Zn12Sn12BiAs6P17 in P1 / a fit to the RPA's screening (on r²SCAN's bands) / screening parameter: 1.19 Å⁻¹
alpha-cadmium(II) sulfate / r²SCAN+rVV10 / bulk modulus K: 80 GPa
Ni12Ge4BTe7 in R3m, (0001) surface / PET-MAD, on structures that it relaxed and DFT didn't (remark: on the first side of (0001), O next to B, H to Ni) / ΔE‡(H$_2$O* dissociation, MLIP//MLIP): 0.11 eV / energy of the H$_2$O dissociation transition state, optimised and evaluated with a machine-learned interatomic potential: -0.51 eV / co-adsorption energy of neighbouring H$_2$O fragments from a machine-learning interatomic potential at its own optimised geometries: -1.19 eV
MoO(OH) in I4/m / r²SCAN+U / maximum magnetic moment on an individual atom: 1.61 μB / μ_0M_s: 0.00 T / energetic preference for ferromagnetism over the lowest-lying alternative ordering: -29 meV per magnetic atom
K$_9$Hg$_5$TlTe$_5$ in I$\bar{4}$ / r²SCAN+rVV10 / modulus of rigidity (G): 11 GPa / E: 27 GPa
Sr$_2$PI in R$\bar{3}$m / DFT-r2SCAN / mean atomic volume: 34.8 Å^3/atom
AgGaSi$_3$H$_2$Br$_2$Cl in C2/m / DFT-r2SCAN / crystal density: 3.52 g/cm^3 / formation energy with respect to competing phases: 63 meV per atom / E$_{coh}$: 3.21 eV/atom
BaSrZrTiN4 in P4mm / DFT-r2SCAN / bulk modulus K: 110 GPa
CsCl-type VMn / DFT-r2SCAN / crystal density: 6.68 g/cm^3 / formation energy with respect to competing phases: -57 meV per atom / E$_{coh}$: 4.17 eV/atom / density of states at the Fermi energy: 0.62 per eV per atom
TaNb$_2$N$_3$ in P6$_3$/mmc / DFT-r2SCAN / modulus of rigidity (G): 230 GPa / E: 564 GPa
orthorhombic YFO / PBEsol, with faces that a learned potential relaxed and DFT didn't / E$_f$ (5 nm NP, from slabs relaxed by MLIP, not DFT): -2.352 eV/atom
Zn$_2$GaSbN$_4$ in Pc / DFT-r2SCAN / ε$_{elec}$ from r2SCAN: 6.39
CaGd$_2$O$_3$ in I4/mmm / DFT-r2SCAN / net magnetization: 0.00 Bohr magnetons per atom
ordered Ba$_4$Mg$_{0.5}$Zn$_{0.5}$MnPd$_4$(001) surface in P2/m / r²SCAN+rVV10 / surface energy: 0.28 J m⁻²
Pd$_3$AuB in Pm$\bar{3}$m / DFT-r2SCAN / formation enthalpy: -0.14 eV/atom
GaTi$_2$VO$_8$ in P2/c / r²SCAN+rVV10 / crystal density: 4.79 g/cm^3 / formation energy with respect to competing phases: 14 meV per atom / E$_{coh}$: 6.25 eV/atom